r²SCAN run on titanium tantalum nitride TiTa3N6 (P21/m, no. 11) finished: net magnetic moment μ = 0.0 Bohr magnetons per atom
HSE06 run on Cs24Cr7O24(AsO4) (P1) (remark: the magnetic order is undecided) finished: net magnetic moment μ = 0.1 Bohr magnetons per atom
r²SCAN run on rubidium strontium bromide Rb2SrBr4 (Pbam, no. 55) finished: net magnetic moment μ = 0.0 Bohr magnetons per atom
HSE06 run on ordered Cd0.5Zn0.5Te (I-42d, no. 122) finished: net magnetic moment μ = 0.0 Bohr magnetons per atom
r²SCAN run on beta-Mg17Al12 finished: net magnetic moment μ = 0.0 Bohr magnetons per atom
r²SCAN run on silver tin selenide Ag3Sn4Se8 (C2/m, no. 12) finished: net magnetic moment μ = 0.0 Bohr magnetons per atom
r2SCANh run on BaSnO2 (P21/c) finished: net magnetic moment μ = 0.0 Bohr magnetons per atom
r2SCAN+rVV10 run on NiSnS (Pca21) finished: net magnetic moment μ = 0.0 Bohr magnetons per atom